First-principles data

* MgSc2Au4In (space group R-3m), neutral In vacancy, 32-atom cell, from the pure elements: r²SCAN formation energy 1.7 eV